formula	space group	functional	remark	result
TaAsO5	P4/n	DFT-r2SCAN	-	E_form -2.21 eV atom⁻¹
BaCa3O4	Pm-3m	DFT-r2SCAN	doubtful: the cell and its end members may not have kept one structure	formation energy referenced to the Fm-3m phases of BaO and CaO 187.2 meV atom⁻¹